{"compound": "LiMg3Zr4N8", "space_group": "P-4m2", "method": "r²SCAN", "rigidity modulus [GPa]": 118, "Young's modulus (Y) [GPa]": 292}
{"compound": "MgPb2CaTe2O12", "space_group": "P-3, #147", "method": "r2SCAN with spin-orbit coupling", "r²SCAN spin-splitting energy ΔE at the VBM [meV]": 0.000, "αR (VBM, r2SCAN) [eV Å]": 0.00, "CB-edge spin splitting Δc from r2SCAN [meV]": 0.000, "CBM Rashba splitting parameter calculated with r²SCAN [eV Å]": 0.00, "r2SCAN VBM valley splitting [meV]": 0.000}
{"compound": "Mo6Os7Ir2N3 (molybdenum osmium iridium nitride)", "space_group": "P-62m, #189", "system": "(0001) slab", "method": "r²SCAN", "O adsorption energy (r2SCAN) [eV]": -1.33, "N adsorption energy (r2SCAN) [eV]": -1.44, "difference in adsorption energies (N minus O) at the r²SCAN level [eV]": -0.12}
{"compound": "indium niobate (InNbO4)", "space_group": "P2/c, #13", "method": "r2SCAN+rVV10", "ρ_calc [g/cm3]": 6.27, "decomposition energy ΔEd (compound minus competing phases) [meV atom⁻¹]": -58, "crystal binding energy relative to isolated atoms [eV/atom]": 6.03}